Calculated properties

Task: estimate the r2SCAN+rVV10 result for the reaction Si-F + H2O → Si-OH + HF of one molecule with one Si-F bond in F-doped silicon oxide (SiOF) with 7 at.% F (amorphous Si36F8O68 model) (at one 1.58 Å bond picked as typical, with the attacked Si bonded to F at 1.58, O at 1.60, O at 1.61 and O at 1.61 Å, and the leaving F to 1 Si, at the transition state) (remark: the glass is a bond-switching model).
Answer: imaginary wavenumber with the rest of the glass held still 650 cm-1, distance from the attacked Si to the leaving F 1.98 Å, distance from the attacked Si to the molecule's O 1.76 Å, distance from the molecule's O to the transferred H 1.14 Å and distance from the leaving F to the transferred H 1.25 Å

Task: estimate the r2SCAN+rVV10 result for the reaction Si-CH3 + NH3 → Si-NH2 + CH4 of one molecule with one Si-CH3 bond in a-SiC:H with 42 at.% H (modeled as Si40C44H60) (at one 1.85 Å bond picked for a low transition state, with the attacked Si bonded to 4 C, and the leaving C to 3 H and 1 Si at angles of 105°, 111° and 116° to the bond, at the transition state) (remark: the glass is a bond-switching model).
Answer: imaginary wavenumber with the rest of the glass held still 677 cm-1, distance from the attacked Si to the leaving C 2.58 Å, distance from the attacked Si to the molecule's N 1.87 Å, distance from the molecule's N to the transferred H 1.12 Å and distance from the leaving C to the transferred H 1.74 Å